Simulation summary

Within DFT-PBEsol, GaIn3S3Te (space group Pm) ((001) plane strained biaxially by +0.5%) is found to have a lowest optical phonon at the zone centre (negative if imaginary) of 38.93 cm⁻¹. PtSbSn (space group Pmn21) was studied in DFT-PBEsol, where its lowest optical phonon at the zone centre (negative if imaginary) equals 73.04 cm⁻¹, its electron-phonon coupling constant λ equals 0.390 and its electrons' mean free path at 300 K equals 9.936 nm. Al3As2Bi2Ga (space group P3m1) (at the lattice parameters of GaAl3As2Sb2) was studied in PET-MAD-S 1.6 (machine-learned potential), where its lowest optical phonon at the zone centre (negative if imaginary) equals 32.66 cm⁻¹. Au2CaSi2 (space group I4/mmm) was studied in DFT-PBEsol, where its lowest optical phonon at the zone centre (negative if imaginary) equals 54.35 cm⁻¹.